aqueous-phase [Ti(NH3)(OH)4(H2O)], singlet state, distorted octahedral geometry by ωB97M-V/SMD//B3LYP-D4 with no outer waters → WBI(Ti–NH3) 0.30, minimum Ti–OH Wiberg bond order 0.84, maximum Ti–OH Wiberg bond index 0.92, Ti–O(H2O) WBI 0.15